crystal & case & theory & remark & log10 of the lowest-barrier hop's rate per second (charge +1, the proton moves to another O, at 100 °C) & log10 of the lowest-barrier hop's rate per second (charge +1, the proton moves to another O, at 250 °C) & log10 of the lowest-barrier hop's rate per second (charge +1, the proton moves to another O, at 400 °C) \\
\hline
H_i in a-In-Al-Zn-O (In:Al:Zn = 3:1:2) & site-averaged & r2SCAN + transition-state theory & a learned potential made the glass; not checked against measurements; leaves out hops that are too fast for the theory, which lowers the mean & 4.5 & 6.9 & 8.3 \\